r²SCAN predicts that the (100) surface of BaSi (Cmcm) (12.3 Å film) has a work function of 3.1 eV.